First-principles data

Compound  Space group  System  Functional  out-of-plane displacement of outer indium atoms (positive away from the slab centre) [Å]
Ca5 In2 N4  #64  (001)-oriented surface, In termination above Ca  DFT (r2SCAN)  0.19